## PdPtSe<sub>4</sub>O<sub>10</sub> [P-1, #2]
DFT (LDA) results
remark: doubtful: it includes the strain energy of another functional's geometry
ΔE<sub>f</sub>: -0.88 eV per atom